DFT results

Crystal	Symmetry	System	Functional	Remark	Result
TiVGe	P4/nmm	As substituting for Ge, 1 in 8	DFT-r2SCAN	-	mean density of states in a window of roughly ±0.4 eV centred on E_F 0.541 states/eV per atom
Ca3YHf2As6	C2/m	(010) surface, 17.8 Å film	DFT-PBEsol	-	mean density of states in a window of roughly ±0.2 eV centred on E_F 0.356 states/eV per atom
CaSc2Zn9 (100)	C2/m	4.3 Å thick	DFT-r2SCAN	-	surface energy γ 1.26 J/m^2
Al2H2Sr (11-20)	P-3m1	13.5 Å thick	vdW-DF2	-	vacuum work function 4.06 eV
AuIn2Pd8 (001)	C2/m	12.1 Å thick	DFT-r2SCAN	-	vacuum work function 4.42 eV
CsRbNbVN4	F-43m	-	PET-OMAD-S (machine-learned potential)	-	bulk modulus K 104 GPa
Mn2FeAs	F-43m	(110) surface, 4.0 Å film	DFT-PBEsol	-	vacuum work function 4.13 eV
Ga3AlNP3	R3m	neutral Ga vacancy (next to 1 Ga and 3 N), 32-atom cell	DFT-r2SCAN	-	mean density of states in a window of roughly ±0.4 eV centred on E_F 0.117 states/eV per atom
BaNiO3	P63mc	point defect Cu_Ni, 1-in-6 replacement	N12	-	total spin moment m_s of the cell 1 μB; largest local magnetic moment (spin contribution) 0.328 μB
Pt3Se5Te3V	P3m1	point defect Sb_Te (site 2 of 3), 1-in-9 replacement	r2SCAN+D3(BJ)	-	lattice parameter a 3.817 Å; lattice parameter c 21.07 Å; average bond length at the dopant site (3 nearest neighbors) 2.630 Å; change in average atomic volume -0.496 %
Co8Cu	I4/mmm	neutral point defect V_Co (next to 11 Co and 1 Cu), calculated in a cell of 27 atoms	v2-sregTM	-	mean density of states in a window of roughly ±0.4 eV centred on E_F 0.902 states/eV per atom; DOS spin polarization near E_F -67.35 %; total spin moment m_s of the cell 40.16 μB; largest local magnetic moment (spin contribution) 1.844 μB
Pt2STe3	C2/m	-	rVV10	-	mean density of states in a window of roughly ±0.4 eV centred on E_F 0.328 states/eV per atom
PdPtSe4	P21/c	-	MACE-MPA-0 (machine-learned potential)	-	V/N 20.1 Å³/atom
Au6BiIn2Sb3	Pm	-	GAM	doubtful: it includes the strain energy of another functional's geometry	enthalpy of mixing ΔH_mix from the Cmcm end members Au3InBi2 and Au3InSb2 -1.564 meV atom⁻¹
AlGaN10Sc6Y2	C2	-	mBJ	-	orientationally averaged effective hole mass (harmonic average) 0.463 m₀
S2Zr	-	point defect P_S in a sheet, 1-in-24 replacement	r2SCAN+rVV10	doubtful	vacuum work function 6.70 eV
Fe3GaNi4 (100)	I4/mmm	7.1 Å thick	DFT-r2SCAN	doubtful: it includes the strain energy of another functional's geometry	surface energy γ 2.24 J/m^2
BrClO2Tl2	Pmm2	nanosheet, thickness of 2 layers	HSE06+D3	-	calculated band gap 1.74 eV
FePbSn	Ima2	-	SevenNet-l3i5 (machine-learned potential)	-	V/N 21.0 Å³/atom
Au2Ir2Mg8Rh3Ru	Pm	-	DFT-r2SCAN	-	mean density of states in a window of roughly ±0.4 eV centred on E_F 0.490 states/eV per atom; enthalpy of mixing ΔH_mix from the R-3m end members Mg4Rh2IrAu and Mg4Ru2IrAu 0.324 meV atom⁻¹
CdInPSe	R3m	(11-20) surface, 6.3 Å film	DFT-r2SCAN	-	surface energy γ 0.57 J/m^2
AgSr2Zn	P4/mmm	-	DFT-r2SCAN	-	mean density of states in a window of roughly ±0.2 eV centred on E_F 0.793 states/eV per atom; mean magnitude of the group velocity on the Fermi surface 4.995 10⁵ m/s
Ir4AlIn2Sn3	P2/m	-	DFT-r2SCAN	-	V/N 18.7 Å³/atom
Al4Co4Ir2NiPtTi4	I-42m	-	DFT-r2SCAN	doubtful: the average over energy may be far from the value at the Fermi level itself, and can even change the other way	mean density of states in a window of roughly ±0.4 eV centred on E_F 0.331 states/eV per atom; DOS spin polarization near E_F 71.05 %